Relaxed structures from a DFT study of Ag on Ga's site in GaAl3P4 (P-43m)

They can include metastable forms and reference structures, such as a clean host or a free molecule. Learned potentials proposed many of the starting structures, and made any amorphous part.

A periodic cell (AgAl18Ga5P24, charge +2, net moment 2 μB), relaxed in HSE06:
48
Lattice="-5.4726 -5.4726 5.4726 -5.4726 5.4726 5.4726 -5.4726 0 -10.9453" pbc="T T T"
P -6.915 -1.418 -9.449
Al -8.252 0.05 -8.164
P -6.849 1.37 -6.823
Al -8.185 -2.73 -5.537
Ga -5.469 -0.012 -5.465
Al -8.179 2.728 -5.416
P -6.856 -1.39 -4.106
P -9.57 1.364 -4.106
P -9.499 -4.076 -4.028
Al -2.771 -0.034 -2.774
Al -13.63 0.052 -2.785
Al -11.005 -2.73 -2.727
Al -8.206 -0.008 -2.749
Al -10.877 2.726 -2.71
Al -5.465 2.724 -2.726
P -6.846 -4.092 -1.377
P -14.925 -1.404 -1.436
P -9.566 -1.387 -1.392
P -4.118 -1.367 -1.377
P -12.29 1.367 -1.383
P -6.848 1.364 -1.38
P -9.563 4.099 -1.342
Al -8.212 -2.745 -0.006
Ga -10.921 -0.01 0.004
Ga -5.489 0.006 -0.011
Ag -0.03 -0.002 -0.027
Al -8.194 2.72 0.007
P -9.586 -4.096 1.359
P -12.281 -1.373 1.373
P -6.857 -1.363 1.356
P -9.567 1.365 1.365
P -4.113 1.38 1.373
P -6.839 4.117 1.358
Al -5.448 -2.7 2.694
Al -8.207 0.005 2.736
Al -10.943 2.726 2.723
Al -5.518 2.747 2.73
Al -13.64 -0.07 2.771
P -6.935 -4.007 4.008
P -9.577 -1.36 4.091
P -4.121 -1.371 4.107
P -6.84 1.376 4.106
Al -8.213 2.747 5.433
Al -8.248 -2.701 5.496
Ga -10.94 -0.002 5.457
Ga -5.47 0.017 5.468
P -6.835 -1.366 6.82
P -9.578 1.379 6.831

A periodic cell (AgAl18Ga5P24, net moment 2 μB), relaxed in HSE06:
48
Lattice="-5.4726 -5.4726 5.4726 -5.4726 5.4726 5.4726 -5.4726 0 -10.9453" pbc="T T T"
P -6.827 1.35 -6.85
Al -8.176 -2.722 -5.501
Ga -5.455 -0.007 -5.485
Al -8.174 2.736 -5.491
P -9.493 -4.06 -4.079
P -6.835 -1.356 -4.113
P -9.568 1.393 -4.122
Al -10.953 -2.746 -2.753
Al -13.63 0.004 -2.772
Al -8.211 0.015 -2.753
Al -10.945 2.763 -2.762
Al -2.761 -0.014 -2.741
P -6.84 -4.097 -1.368
P -14.925 -1.385 -1.44
P -9.566 -1.372 -1.388
P -4.121 -1.379 -1.373
P -12.289 1.373 -1.385
P -6.842 1.367 -1.368
P -9.564 4.102 -1.381
Al -8.208 -2.731 -0.003
Ga -10.936 -0.004 -0.01
Ga -5.478 -0.006 0.002
Al -8.207 2.736 -0.002
P -9.576 -4.096 1.363
P -12.293 -1.376 1.366
P -6.848 -1.373 1.382
P -1.488 -1.382 1.435
P -9.572 1.368 1.363
P -4.128 1.373 1.377
P -6.85 4.105 1.375
Al -10.939 -2.737 2.742
Al -5.463 -2.747 2.748
Al -13.654 -0.016 2.735
Al -8.203 0.016 2.747
Al -10.95 2.735 2.724
Al -2.785 0.007 2.764
Al -5.469 2.764 2.755
P -6.927 -4.059 4.077
P -9.579 -1.355 4.104
P -4.123 -1.37 4.122
P -6.845 1.394 4.116
Al -8.24 -2.719 5.494
Ga -10.957 -0.007 5.477
Ga -5.47 0.015 5.468
Al -8.239 2.737 5.485
Ag -5.471 5.399 5.465
P -6.818 -1.368 6.814
P -9.588 1.351 6.847

A periodic cell (AgAl18Ga5P24, charge -2), relaxed in HSE06:
48
Lattice="-5.4726 -5.4726 5.4726 -5.4726 5.4726 5.4726 -5.4726 0 -10.9453" pbc="T T T"
P -6.832 1.35 -6.867
P -9.581 -1.367 -6.835
Ga -5.456 0.006 -5.513
Al -8.212 2.73 -5.526
Al -8.219 -2.737 -5.442
P -6.817 -1.342 -4.119
P -9.574 1.38 -4.107
P -12.362 4.038 -4.05
P -9.525 -4.036 -4.048
Al -8.215 0.003 -2.75
Al -10.918 -2.734 -2.746
Al -5.481 -2.721 -2.726
Al -13.684 -0.043 -2.721
Al -2.717 0.048 -2.734
Al -10.993 2.722 -2.737
P -4.074 -1.378 -1.387
P -6.84 1.382 -1.392
P -9.565 4.086 -1.392
P -6.836 -4.102 -1.347
P -9.588 -1.338 -1.35
P -12.32 1.347 -1.338
Al -8.208 -2.713 -0.003
Ga -10.962 0.002 0.034
Ga -5.453 0.001 -0.041
Al -8.208 2.742 -0.003
P -9.58 -4.102 1.342
P -6.827 -1.337 1.343
P -4.096 1.348 1.33
P -12.34 -1.377 1.38
P -9.575 1.382 1.387
P -6.85 4.087 1.385
Al -10.936 -2.721 2.72
Al -5.497 -2.732 2.74
Al -13.697 0.048 2.727
Al -8.199 0.003 2.745
Al -2.732 -0.043 2.713
Al -5.423 2.723 2.731
P -6.889 -4.036 4.041
P -4.053 4.038 4.044
P -9.597 -1.345 4.113
P -6.842 1.382 4.101
Al -8.194 -2.737 5.435
Ga -10.958 0.006 5.505
Ga -5.471 -0.007 5.468
Al -8.205 2.73 5.521
Ag -5.471 5.469 5.469
P -6.831 -1.365 6.828
P -9.584 1.35 6.862

A periodic cell (AgAl18Ga5P24, charge -1, net moment 1 μB), relaxed in HSE06:
48
Lattice="-5.4726 -5.4726 5.4726 -5.4726 5.4726 5.4726 -5.4726 0 -10.9453" pbc="T T T"
P -6.848 1.37 -6.853
Ag -10.934 -5.465 -5.475
Al -8.213 -2.76 -5.453
Ga -5.483 0.001 -5.505
Al -8.209 2.768 -5.507
P -12.283 -1.39 -4.131
P -6.836 -1.359 -4.117
P -9.581 1.399 -4.121
P -9.493 -4.091 -4.02
Al -13.634 -0.017 -2.768
Al -8.217 0.015 -2.76
Al -2.767 0.008 -2.782
Al -10.915 -2.755 -2.744
Al -5.477 -2.731 -2.737
Al -10.963 2.764 -2.747
P -4.103 -1.368 -1.386
P -9.574 -1.35 -1.37
P -12.301 1.368 -1.368
P -6.843 1.371 -1.385
P -9.565 4.101 -1.375
Al -8.206 -2.722 -0.004
Ga -10.941 0.006 0.007
Ga -5.47 -0.002 -0.016
Al -8.206 2.736 -0.006
P -9.598 -4.099 1.331
P -12.313 -1.363 1.375
P -6.835 -1.358 1.368
P -1.449 -1.366 1.436
P -9.569 1.374 1.377
P -4.114 1.361 1.356
P -6.845 4.1 1.361
Al -5.483 -2.763 2.74
Al -10.938 -2.729 2.727
Al -8.194 0.013 2.75
Al -5.445 2.759 2.731
Al -13.647 0.019 2.769
Al -2.775 -0.009 2.758
P -6.922 -4.106 4.018
P -9.57 -1.364 4.108
P -4.121 -1.39 4.121
P -12.284 1.374 4.136
P -6.829 1.396 4.108
Al -8.198 -2.762 5.453
Ga -10.928 0.001 5.493
Ga -5.469 -0.004 5.467
Al -8.205 2.762 5.488
P -9.557 1.366 6.844
P -9.498 -1.373 9.485

A periodic cell (AgAl18Ga5P24, charge +4), relaxed in HSE06:
48
Lattice="-5.4726 -5.4726 5.4726 -5.4726 5.4726 5.4726 -5.4726 0 -10.9453" pbc="T T T"
P -6.842 1.371 -6.826
Ag -10.947 -5.433 -5.462
Al -8.154 -2.703 -5.54
Ga -5.466 -0.014 -5.453
Al -8.178 2.728 -5.398
P -12.307 -1.371 -4.109
P -6.849 -1.369 -4.094
P -9.57 1.358 -4.111
P -9.454 -4.056 -4.023
Al -2.795 -0.072 -2.788
Al -13.63 0.069 -2.781
Al -10.993 -2.724 -2.718
Al -8.2 0.002 -2.741
Al -5.474 2.711 -2.724
Al -10.844 2.75 -2.736
P -6.829 -4.082 -1.375
P -14.961 -1.405 -1.432
P -9.54 -1.387 -1.388
P -4.149 -1.356 -1.367
P -12.282 1.39 -1.397
P -6.847 1.368 -1.361
P -9.568 4.122 -1.343
Al -8.204 -2.757 -0.004
Ga -10.904 -0.01 -0.02
Ga -5.512 -0.006 0.009
Al -8.204 2.724 -0.006
P -6.846 4.125 1.336
P -9.584 -4.083 1.364
P -12.264 -1.356 1.358
P -6.865 -1.389 1.384
P -1.472 -1.424 1.439
P -9.562 1.376 1.358
P -4.134 1.388 1.397
Al -5.421 -2.726 2.709
Al -8.213 -0.005 2.73
Al -10.946 2.717 2.711
Al -5.57 2.753 2.728
Al -13.614 -0.076 2.779
Al -2.786 0.062 2.777
P -6.957 -4.06 4.023
P -9.569 -1.376 4.078
P -4.116 -1.374 4.109
P -6.847 1.357 4.103
Ga -10.941 -0.018 5.438
Al -8.238 2.727 5.387
Al -8.259 -2.707 5.531
Ga -5.474 0.014 5.471
P -9.578 1.368 6.822

A periodic cell (AgAl18Ga5P24, charge +3, net moment 1 μB), relaxed in HSE06:
48
Lattice="-5.4726 -5.4726 5.4726 -5.4726 5.4726 5.4726 -5.4726 0 -10.9453" pbc="T T T"
P -6.839 1.375 -6.817
Al -8.167 -2.723 -5.536
Ga -5.465 -0.019 -5.457
Al -8.181 2.742 -5.419
P -6.857 -1.376 -4.102
P -9.572 1.378 -4.116
P -9.478 -4.057 -4.028
Al -2.785 -0.075 -2.776
Al -8.209 0.005 -2.751
Al -10.993 -2.73 -2.724
Al -5.469 2.719 -2.721
Al -10.873 2.757 -2.739
P -14.929 -1.378 -1.465
P -6.842 -4.085 -1.378
P -9.554 -1.381 -1.389
P -4.149 -1.369 -1.373
P -12.284 1.384 -1.402
P -6.845 1.36 -1.367
P -9.564 4.11 -1.347
Al -8.208 -2.746 -0.003
Ga -10.918 -0.002 -0.013
Ga -5.497 -0.003 0.007
Al -8.204 2.715 -0.003
P -6.846 4.116 1.341
P -9.576 -4.088 1.37
P -12.268 -1.367 1.365
P -6.857 -1.387 1.388
P -9.567 1.365 1.361
P -4.131 1.384 1.394
P -1.493 -1.382 1.464
Al -5.42 -2.735 2.721
Al -8.204 0.005 2.741
Al -10.949 2.719 2.712
Al -5.541 2.755 2.728
Al -13.629 -0.076 2.767
Al -2.799 0.063 2.8
P -6.945 -4.06 4.031
P -9.561 -1.373 4.089
P -4.12 -1.372 4.121
P -6.842 1.379 4.11
Ga -10.945 -0.017 5.444
Al -8.233 2.744 5.411
Al -8.249 -2.718 5.525
Ga -5.471 0.022 5.469
Ag -5.471 5.447 5.472
P -6.822 -1.369 6.819
P -9.576 1.373 6.815
Al -8.141 0.061 8.138

A periodic cell (AgAl18Ga5P24), relaxed in HSE06:
48
Lattice="-5.4726 -5.4726 5.4726 -5.4726 5.4726 5.4726 -5.4726 0 -10.9453" pbc="T T T"
P -6.881 1.383 -6.838
Al -8.214 -2.79 -5.473
Ga -5.514 -0.005 -5.498
Al -8.205 2.803 -5.473
P -4.147 1.372 -4.15
P -12.265 -1.416 -4.148
P -6.864 -1.383 -4.114
P -9.588 1.418 -4.123
P -9.477 -4.163 -4.003
Al -13.58 0.01 -2.816
Al -8.224 0.018 -2.766
Al -2.81 -0.017 -2.821
Al -10.932 -2.785 -2.74
Al -10.942 2.797 -2.741
P -14.936 -1.305 -1.48
P -9.565 -1.372 -1.39
P -4.126 -1.36 -1.393
P -12.282 1.374 -1.389
P -6.85 1.362 -1.38
P -9.567 4.11 -1.35
Al -8.209 -2.736 -0.003
Ga -10.924 -0.001 -0.005
Ga -5.487 -0.003 -0.001
Al -8.207 2.726 -0.003
P -6.847 4.112 1.344
P -12.288 -1.356 1.386
P -6.848 -1.374 1.382
P -9.563 1.363 1.377
P -4.134 1.376 1.382
P -1.479 -1.303 1.474
Al -5.482 -2.787 2.733
Al -10.935 -2.741 2.737
Al -10.954 2.73 2.73
Al -5.473 2.798 2.734
Al -13.607 -0.015 2.815
Al -8.191 0.016 2.759
Al -2.833 0.015 2.808
P -6.942 -4.165 3.998
P -9.551 -1.382 4.108
P -4.148 -1.417 4.139
P -12.271 1.373 4.145
P -6.829 1.418 4.117
Al -8.202 -2.789 5.463
Ga -10.902 -0.002 5.488
Ga -5.471 0.014 5.468
Al -8.209 2.802 5.468
Ag -5.471 5.455 5.469
P -9.533 1.38 6.834

A periodic cell (AgAl18Ga5P24), relaxed in HSE06:
48
Lattice="-5.4726 -5.4726 5.4726 -5.4726 5.4726 5.4726 -5.4726 0 -10.9453" pbc="T T T"
P -6.834 1.351 -6.86
Al -8.169 -2.716 -5.503
Ga -5.463 -0.004 -5.491
Al -8.171 2.732 -5.482
P -9.459 -4.06 -4.071
P -12.289 -1.377 -4.126
P -6.832 -1.356 -4.112
P -9.577 1.394 -4.123
Al -10.947 -2.752 -2.754
Al -13.624 0.009 -2.765
Al -8.219 0.011 -2.759
Al -2.771 -0.02 -2.753
Al -10.948 2.774 -2.77
Al -5.467 2.729 -2.729
P -6.836 -4.099 -1.365
P -14.915 -1.38 -1.422
P -9.566 -1.375 -1.384
P -4.126 -1.379 -1.376
P -12.283 1.384 -1.387
P -6.85 1.36 -1.372
P -9.566 4.098 -1.381
Al -8.209 -2.736 -0.002
Ga -10.934 0 -0.009
Ga -5.479 0.001 0.002
Al -8.206 2.734 -0.003
P -9.582 -4.101 1.359
P -12.288 -1.38 1.368
P -6.847 -1.374 1.376
P -1.499 -1.381 1.418
P -9.562 1.361 1.367
P -4.13 1.387 1.381
P -6.848 4.101 1.375
Al -5.47 -2.752 2.748
Al -13.642 -0.024 2.746
Al -10.95 2.729 2.721
Al -8.195 0.01 2.753
Al -2.792 0.009 2.758
Al -5.467 2.776 2.765
P -6.955 -4.06 4.067
P -9.584 -1.356 4.105
P -4.125 -1.379 4.118
P -6.841 1.397 4.117
Al -8.244 -2.713 5.494
Ga -10.953 -0.002 5.481
Ga -5.471 0.009 5.467
Al -8.245 2.733 5.477
Ag -5.471 5.422 5.469
P -9.583 1.352 6.854

A periodic cell (AgAl18Ga5P24, charge +1, net moment 1 μB), relaxed in HSE06 with forces of up to 0.21 eV/Å left:
48
Lattice="-5.4726 -5.4726 5.4726 -5.4726 5.4726 5.4726 -5.4726 0 -10.9453" pbc="T T T"
P -9.59 -1.369 -6.824
P -6.827 1.383 -6.836
Al -8.184 -2.719 -5.499
Ga -10.94 0.026 -5.474
Ga -5.463 0.007 -5.472
Al -8.175 2.759 -5.461
Ag -10.946 5.352 -5.455
P -12.287 -1.36 -4.121
P -6.84 -1.362 -4.111
P -9.563 1.396 -4.119
P -9.514 -4.058 -4.049
Al -13.624 0.037 -2.782
Al -8.203 0.016 -2.753
Al -2.754 -0.03 -2.769
Al -10.957 -2.714 -2.728
Al -10.89 2.747 -2.721
P -14.939 -1.39 -1.469
P -6.834 -4.085 -1.373
P -9.555 -1.362 -1.383
P -4.119 -1.364 -1.388
P -12.292 1.382 -1.375
P -6.839 1.372 -1.377
P -9.557 4.116 -1.358
Al -8.202 -2.729 -0.003
Ga -10.913 0.006 0.003
Ga -5.478 0.004 -0.009
Al -8.195 2.734 -0.004
P -9.569 -4.088 1.367
P -12.286 -1.358 1.373
P -6.84 -1.369 1.375
P -9.554 1.377 1.373
P -4.117 1.381 1.368
P -6.835 4.114 1.354
P -1.518 -1.428 1.5
Al -10.931 -2.732 2.744
Al -5.444 -2.725 2.726
Al -8.192 0.012 2.743
Al -10.947 2.736 2.717
Al -5.482 2.759 2.717
Al -13.645 -0.02 2.754
Al -2.794 0.063 2.795
P -6.908 -4.065 4.057
P -9.558 -1.362 4.102
P -6.827 1.395 4.098
Al -8.236 2.736 5.424
Al -8.221 -2.712 5.509
Ga -10.941 0.007 5.458
P -9.57 1.376 6.838

A periodic cell (AgAl18Ga5P24, charge +1, net moment 3 μB), relaxed in HSE06:
48
Lattice="-5.4726 -5.4726 5.4726 -5.4726 5.4726 5.4726 -5.4726 0 -10.9453" pbc="T T T"
Al -8.223 0.034 -8.19
P -9.573 -1.359 -6.841
P -6.824 1.372 -6.84
Ag -10.942 -5.464 -5.47
Al -8.175 -2.699 -5.498
Ga -10.936 0.017 -5.476
Ga -5.449 0.005 -5.473
Al -8.185 2.718 -5.441
P -12.301 -1.353 -4.108
P -6.822 -1.355 -4.104
P -9.562 1.362 -4.097
P -9.495 -4.017 -4.032
P -12.386 4.029 -4.028
Al -13.654 0.037 -2.757
Al -2.747 -0.015 -2.762
Al -10.96 -2.7 -2.715
Al -8.193 0.001 -2.736
Al -10.906 2.721 -2.721
P -6.829 -4.089 -1.371
P -14.971 -1.438 -1.439
P -9.559 -1.356 -1.361
P -4.099 -1.363 -1.375
P -12.305 1.374 -1.364
P -6.838 1.379 -1.373
P -9.566 4.108 -1.372
Al -8.198 -2.733 -0.004
Ga -10.933 0.003 0.01
Ga -5.476 0.004 -0.017
Al -8.201 2.741 -0.004
P -9.57 -4.087 1.364
P -12.302 -1.367 1.369
P -6.844 -1.355 1.36
P -9.565 1.378 1.364
P -4.101 1.372 1.36
P -6.835 4.108 1.361
Al -10.939 -2.734 2.738
Al -5.446 -2.701 2.712
Al -8.212 0.002 2.731
Al -10.935 2.74 2.727
Al -5.503 2.721 2.718
Al -13.652 -0.016 2.753
P -6.911 -4.016 4.029
P -9.58 -1.359 4.098
P -6.844 1.362 4.096
Al -8.22 2.722 5.44
Al -8.226 -2.699 5.496
Ga -10.945 0.004 5.468
P -9.578 1.375 6.841

A periodic cell (AgAl18Ga5P24, charge +2, net moment 2 μB), relaxed in DD-RSH-CAM with forces of up to 0.18 eV/Å left:
48
Lattice="-5.4726 -5.4726 5.4726 -5.4726 5.4726 5.4726 -5.4726 0 -10.9453" pbc="T T T"
P -6.918 -1.457 -9.434
Al -8.242 0.04 -8.172
P -6.848 1.362 -6.825
Al -8.178 -2.717 -5.551
Ga -5.456 -0.013 -5.465
Al -8.173 2.71 -5.414
P -6.851 -1.39 -4.104
P -9.567 1.363 -4.099
P -9.485 -4.032 -4.026
Al -8.205 -0.012 -2.752
Al -2.752 -0.021 -2.757
Al -11.019 -2.724 -2.725
Al -10.881 2.71 -2.703
Al -5.466 2.724 -2.724
P -6.855 -4.086 -1.391
P -14.907 -1.435 -1.431
P -9.564 -1.388 -1.394
P -4.106 -1.369 -1.379
P -12.296 1.359 -1.385
P -6.854 1.368 -1.384
P -9.56 4.087 -1.347
Al -8.214 -2.745 -0.006
Ga -10.931 -0.015 0.008
Ga -5.486 0.007 -0.017
Ag -0.033 -0.004 -0.027
Al -8.191 2.723 0.013
P -6.864 -1.355 1.348
P -9.58 -4.091 1.367
P -12.29 -1.381 1.378
P -9.567 1.364 1.361
P -4.103 1.377 1.369
P -6.838 4.113 1.371
Al -5.452 -2.683 2.685
Al -8.208 0.006 2.737
Al -10.935 2.728 2.722
Al -5.511 2.738 2.732
Al -13.655 -0.074 2.76
P -6.934 -3.953 4.006
P -9.584 -1.354 4.087
P -4.12 -1.366 4.099
P -6.843 1.378 4.104
Al -8.218 2.734 5.441
Al -8.255 -2.686 5.495
Ga -10.949 -0.004 5.458
Ga -5.469 0.02 5.467
P -6.84 -1.359 6.82
P -9.589 1.375 6.838
Al -8.169 0.044 8.166

A periodic cell (AgAl18Ga5P24, net moment 2 μB), relaxed in DD-RSH-CAM:
48
Lattice="-5.4726 -5.4726 5.4726 -5.4726 5.4726 5.4726 -5.4726 0 -10.9453" pbc="T T T"
P -6.832 1.358 -6.849
Al -8.175 -2.719 -5.512
Ga -5.453 -0.006 -5.49
Al -8.183 2.739 -5.491
P -9.482 -4.045 -4.067
P -6.837 -1.361 -4.114
P -9.571 1.397 -4.115
Al -10.959 -2.743 -2.75
Al -13.633 0.008 -2.771
Al -8.215 0.011 -2.757
Al -10.948 2.767 -2.76
Al -5.482 -2.74 -2.746
Al -2.759 -0.023 -2.74
P -14.919 -1.387 -1.45
P -6.851 -4.098 -1.373
P -9.566 -1.377 -1.389
P -4.12 -1.385 -1.375
P -12.288 1.375 -1.388
P -6.844 1.367 -1.381
P -9.556 4.092 -1.38
Al -8.208 -2.731 -0.001
Ga -10.935 -0.002 -0.006
Ga -5.478 -0.002 -0.001
Al -8.206 2.724 -0.002
P -9.568 -4.101 1.365
P -12.294 -1.384 1.367
P -6.846 -1.377 1.384
P -1.494 -1.384 1.445
P -9.569 1.368 1.376
P -4.127 1.376 1.382
P -6.857 4.096 1.374
Al -10.934 -2.739 2.739
Al -5.458 -2.746 2.746
Al -13.656 -0.026 2.733
Al -8.199 0.011 2.75
Al -2.781 0.012 2.765
Al -5.466 2.769 2.754
P -6.937 -4.045 4.067
P -9.581 -1.358 4.107
P -4.121 -1.368 4.116
P -6.844 1.398 4.108
Al -8.243 -2.716 5.503
Ga -10.963 -0.002 5.482
Ga -5.471 0.016 5.468
Al -8.231 2.74 5.484
Ag -5.469 5.394 5.465
P -6.821 -1.368 6.82
P -9.583 1.358 6.846

A periodic cell (AgAl18Ga5P24, charge -2), relaxed in DD-RSH-CAM:
48
Lattice="-5.4726 -5.4726 5.4726 -5.4726 5.4726 5.4726 -5.4726 0 -10.9453" pbc="T T T"
P -6.834 1.352 -6.87
P -9.579 -1.369 -6.837
Ga -5.456 0.006 -5.514
Al -8.211 2.728 -5.526
Al -8.218 -2.736 -5.441
P -6.818 -1.344 -4.117
P -9.571 1.382 -4.104
P -9.521 -4.032 -4.044
P -12.366 4.033 -4.046
Al -10.918 -2.733 -2.745
Al -5.48 -2.721 -2.726
Al -13.683 -0.043 -2.721
Al -8.215 0.003 -2.75
Al -2.718 0.048 -2.735
Al -10.993 2.721 -2.736
P -4.071 -1.381 -1.39
P -9.586 -1.34 -1.351
P -6.843 1.385 -1.395
P -9.562 4.082 -1.395
P -6.837 -4.099 -1.348
P -12.323 1.349 -1.339
Al -8.208 -2.712 -0.003
Ga -10.962 0.002 0.035
Ga -5.453 0.001 -0.043
Al -8.208 2.741 -0.003
P -9.578 -4.099 1.343
P -6.829 -1.338 1.344
P -4.093 1.35 1.332
P -12.343 -1.38 1.383
P -9.572 1.384 1.39
P -6.853 4.083 1.388
Al -10.936 -2.721 2.72
Al -5.497 -2.731 2.738
Al -13.696 0.048 2.728
Al -8.2 0.003 2.744
Al -2.733 -0.043 2.713
Al -5.423 2.722 2.73
P -6.893 -4.031 4.036
P -4.048 4.033 4.04
P -9.596 -1.346 4.11
P -6.845 1.384 4.099
Al -8.195 -2.736 5.435
Ga -10.958 0.005 5.506
Ga -5.471 -0.006 5.468
Al -8.206 2.728 5.521
Ag -5.471 5.469 5.469
P -6.834 -1.368 6.831
P -9.582 1.352 6.865

A periodic cell (AgAl18Ga5P24, charge -1, net moment 1 μB), relaxed in DD-RSH-CAM:
48
Lattice="-5.4726 -5.4726 5.4726 -5.4726 5.4726 5.4726 -5.4726 0 -10.9453" pbc="T T T"
P -6.853 1.375 -6.858
Al -8.213 -2.759 -5.453
Ga -5.482 0 -5.505
Al -8.209 2.769 -5.506
P -12.289 -1.395 -4.125
P -6.842 -1.364 -4.111
P -9.576 1.404 -4.116
P -9.488 -4.086 -4.015
Al -13.634 -0.016 -2.768
Al -8.218 0.016 -2.76
Al -2.767 0.009 -2.782
Al -10.915 -2.755 -2.744
Al -5.477 -2.731 -2.736
Al -10.964 2.764 -2.747
P -9.568 -1.356 -1.376
P -4.097 -1.374 -1.392
P -12.307 1.373 -1.373
P -6.848 1.377 -1.389
P -9.559 4.095 -1.381
P -6.817 -4.094 -1.341
Al -8.206 -2.722 -0.003
Ag -16.407 0.007 -0.003
Ga -10.941 0.005 0.006
Ga -5.47 -0.002 -0.017
Al -8.207 2.737 -0.006
P -9.593 -4.093 1.336
P -12.318 -1.368 1.381
P -6.84 -1.364 1.374
P -1.455 -1.371 1.442
P -9.564 1.379 1.382
P -4.108 1.367 1.361
P -6.851 4.094 1.367
Al -5.483 -2.763 2.74
Al -10.938 -2.729 2.727
Al -5.445 2.759 2.731
Al -13.647 0.02 2.769
Al -8.194 0.014 2.75
Al -2.775 -0.008 2.758
P -6.927 -4.1 4.014
P -9.564 -1.37 4.101
P -4.115 -1.396 4.115
P -6.835 1.401 4.104
Al -8.198 -2.761 5.453
Ga -10.927 0 5.492
Ga -5.468 -0.005 5.466
Al -8.205 2.763 5.488
P -9.552 1.371 6.849
P -9.492 -1.379 9.479

A periodic cell (AgAl18Ga5P24, charge +4), relaxed in DD-RSH-CAM:
48
Lattice="-5.4726 -5.4726 5.4726 -5.4726 5.4726 5.4726 -5.4726 0 -10.9453" pbc="T T T"
P -6.842 1.373 -6.833
Ag -10.949 -5.431 -5.46
Al -8.148 -2.697 -5.543
Ga -5.46 -0.016 -5.461
Al -8.181 2.724 -5.401
P -6.844 -1.37 -4.092
P -9.559 1.358 -4.103
P -9.44 -4.01 -3.997
Al -2.789 -0.068 -2.783
Al -10.999 -2.708 -2.709
Al -8.198 -0.004 -2.741
Al -10.84 2.737 -2.729
Al -5.472 2.712 -2.722
P -14.947 -1.438 -1.464
P -6.829 -4.078 -1.379
P -9.538 -1.384 -1.381
P -4.137 -1.366 -1.374
P -12.291 1.385 -1.4
P -6.854 1.37 -1.368
P -9.558 4.114 -1.356
Al -8.204 -2.759 -0.005
Ga -10.908 -0.011 -0.004
Ga -5.506 -0.005 -0.004
Al -8.203 2.726 -0.005
P -6.852 4.117 1.349
P -9.584 -4.081 1.365
P -12.277 -1.369 1.365
P -6.869 -1.387 1.376
P -9.556 1.378 1.362
P -4.122 1.384 1.399
P -1.492 -1.463 1.475
Al -5.415 -2.711 2.701
Al -8.215 -0.01 2.729
Al -10.945 2.718 2.709
Al -5.573 2.739 2.724
Al -13.62 -0.071 2.772
Al -2.787 0.059 2.786
P -6.971 -4.013 3.995
P -9.573 -1.374 4.077
P -4.117 -1.378 4.115
P -6.857 1.356 4.096
Ga -10.949 -0.02 5.445
Al -8.238 2.722 5.388
Al -8.263 -2.699 5.533
Ga -5.474 0.026 5.472
P -6.834 -1.372 6.832
P -9.577 1.37 6.828
Al -8.158 0.066 8.158

A periodic cell (AgAl18Ga5P24, charge +3, net moment 1 μB), relaxed in DD-RSH-CAM:
48
Lattice="-5.4726 -5.4726 5.4726 -5.4726 5.4726 5.4726 -5.4726 0 -10.9453" pbc="T T T"
Al -8.271 0.063 -8.146
P -6.843 1.379 -6.818
Al -8.168 -2.723 -5.537
Ga -5.465 -0.02 -5.456
Al -8.182 2.743 -5.417
P -6.861 -1.38 -4.099
P -9.569 1.379 -4.113
P -9.467 -4.043 -4.014
Al -2.784 -0.077 -2.776
Al -8.209 0.004 -2.751
Al -10.996 -2.728 -2.722
Al -5.469 2.718 -2.721
Al -10.87 2.757 -2.738
P -14.921 -1.39 -1.477
P -6.845 -4.082 -1.382
P -9.55 -1.385 -1.393
P -4.148 -1.373 -1.377
P -12.286 1.389 -1.407
P -6.847 1.361 -1.369
P -9.56 4.107 -1.347
Al -8.208 -2.747 -0.003
Ga -10.919 -0.003 -0.015
Ga -5.496 -0.004 0.008
Al -8.204 2.714 -0.003
P -6.85 4.113 1.341
P -9.573 -4.085 1.374
P -12.269 -1.371 1.369
P -6.861 -1.39 1.392
P -9.564 1.366 1.363
P -4.129 1.389 1.4
P -1.501 -1.394 1.476
Al -5.417 -2.734 2.719
Al -8.204 0.005 2.741
Al -10.949 2.718 2.711
Al -5.545 2.756 2.728
Al -13.629 -0.077 2.767
P -6.955 -4.046 4.017
P -9.557 -1.377 4.086
P -4.117 -1.373 4.118
P -6.846 1.38 4.107
Ga -10.945 -0.018 5.443
Al -8.232 2.745 5.41
Al -8.248 -2.718 5.527
Ga -5.471 0.023 5.47
Ag -5.471 5.45 5.472
P -6.826 -1.37 6.822
P -9.572 1.377 6.816
Al -8.142 0.062 8.138

A periodic cell (AgAl18Ga5P24), relaxed in DD-RSH-CAM:
48
Lattice="-5.4726 -5.4726 5.4726 -5.4726 5.4726 5.4726 -5.4726 0 -10.9453" pbc="T T T"
P -6.883 1.39 -6.835
Al -8.22 -2.796 -5.472
Ga -5.51 -0.006 -5.497
Al -8.212 2.809 -5.475
P -6.874 -1.385 -4.119
P -9.579 1.417 -4.12
P -4.137 1.373 -4.148
P -9.473 -4.166 -3.994
Al -13.577 0.024 -2.819
Al -8.227 0.012 -2.763
Al -2.809 -0.025 -2.819
Al -10.937 -2.789 -2.747
Al -5.491 -2.737 -2.741
Al -10.938 2.798 -2.748
P -9.573 -1.382 -1.394
P -4.127 -1.366 -1.39
P -12.279 1.386 -1.39
P -6.851 1.369 -1.394
P -9.562 4.1 -1.352
Al -8.207 -2.73 -0.002
Ga -10.922 0.002 -0.003
Ga -5.494 0.001 -0.004
Al -8.207 2.717 -0.002
P -6.852 4.104 1.344
P -12.287 -1.364 1.385
P -6.84 -1.383 1.39
P -9.566 1.37 1.389
P -4.139 1.386 1.382
P -1.488 -1.302 1.488
Al -5.478 -2.792 2.741
Al -10.926 -2.737 2.736
Al -5.476 2.801 2.739
Al -13.605 -0.025 2.813
Al -8.187 0.013 2.755
Al -2.837 0.029 2.81
P -6.946 -4.167 3.992
P -9.542 -1.384 4.11
P -4.142 -1.417 4.139
P -12.279 1.375 4.143
P -6.832 1.417 4.112
Al -8.198 -2.793 5.463
Ga -10.903 -0.004 5.488
Ga -5.471 0.016 5.47
Al -8.2 2.806 5.468
Ag -5.471 5.45 5.469
P -6.799 -1.417 6.798
P -9.531 1.389 6.831
P -9.454 -1.302 9.451
